Calculated properties

1. a-InGaZnO$_4$, O atom (bonded to 2 Ga and 2 Zn; to 1 Ga and 2 Zn without the defect; 2.93 Å from the defect) at an O vacancy (charge +2; the missing O was bonded to 2 Ga and 1 Zn; nearest metals Zn at 1.8 Å, Ga at 2.2 Å, Ga at 2.3 Å, Zn at 2.9 Å and Zn at 3.4 Å): r²SCAN (remark: not checked against measurements; a learned potential made the glass; without the cell's charged background, about 0.2 eV higher per unit of positive charge; with the core hole its sign may differ) initial-state oxygen 1s core-electron binding energy minus its mean value in the film without defects 0.32 eV, initial-state ΔBE(O 1s) vs. the same atom without the defect -0.05 eV